formula, symmetry, functional, "energy of mixing ΔE_mix (reference states: InAlS₂ and InGaS₂, both in space group C2) [meV per atom]"
monoclinic ordered In₀.₅Al₀.₂₅Ga₀.₂₅S, "C2, #5", LDA, 1.043